Computed values

Within r²SCAN+rVV10, Ag2 Cd1 S4 Si1 (I-4) is found to have a bulk elastic modulus of 65 GPa. Within r²SCAN+U, Cr1 F3 O1 (P4_1) is found to have a largest site-resolved magnetic moment of 0.89 Bohr magnetons, a μ_0M_s of 0.20 T and an E(lowest non-FM order) − E(FM) of 2 meV per magnetic atom. Within r²SCAN+rVV10, Ag3 Pd2 Y3 (11-20) (P-62m) is found to have a surface formation energy of 1.4 J/m2. The (110) surface of Ag2Ga2SeS3 (C2) was studied in r²SCAN+rVV10, where its surface formation energy equals 0.6 J/m2.